First-principles data

When tetragonal Al$_2$BiAs [I$\bar{4}$2d] (T = 300 K) is calculated with r2SCAN+rVV10, the lattice thermal conductivity within one 100 nm grain (a) is 6.4 W/(m K), the lattice thermal conductivity within one 100 nm grain (b) is 6.4 W/(m K) and the lattice thermal conductivity within one 100 nm grain (c) is 5.3 W/(m K).
We ran DFT-r2SCAN on LiYW2O8 [P2/c] (at 300 K) and found that its lattice thermal conductivity within one 100 nm grain (a) is 2.3 W/(m K), its lattice thermal conductivity within one 100 nm grain (b) is 1.2 W/(m K) and its lattice thermal conductivity within one 100 nm grain (c) is 1.8 W/(m K).
When monoclinic K$_2$MgSn$_2$S$_6$ [C2/m] (T = 300 K) is calculated with r2SCAN+rVV10, the lattice thermal conductivity within one 100 nm grain (a) is 2.1 W/(m K), the lattice thermal conductivity within one 100 nm grain (b) is 1.9 W/(m K) and the lattice thermal conductivity within one 100 nm grain (c) is 1.1 W/(m K).
We ran DFT-r2SCAN on Mg2CdO3 [Cc] (at 600 K) and found that its lattice thermal conductivity within one 100 nm grain (a) is 5.0 W/(m K), its lattice thermal conductivity within one 100 nm grain (b) is 3.9 W/(m K) and its lattice thermal conductivity within one 100 nm grain (c) is 5.6 W/(m K).